Calculated properties

Task: estimate the HSE06 result for NbPd2 (Immm, No. 71).
Answer: calculated bandgap 0.00 eV

Q: What does PBEsol+DMFT give for Ta2NbCN2 (Imm2, No. 44)?
A: The calculated bandgap is 0.00 eV.